Calculated properties

We ran DFT-HSE06 on a lithium-on-aluminum substitution (Li_Al) in wurtzite AlN (charge 0, spin 1, about Cs symmetry, nucleus: Al with 4 N at 1.87 to 1.91 Å, 1.91 Å from the atom with the most spin) (remark: the isotropic part lacks core polarization) and found that its principal ²⁷Al hyperfine value (smallest in size) is -10.4 MHz, its principal ²⁷Al hyperfine value (middle in size) is -12.3 MHz and its principal ²⁷Al hyperfine value (largest in size) is -12.5 MHz.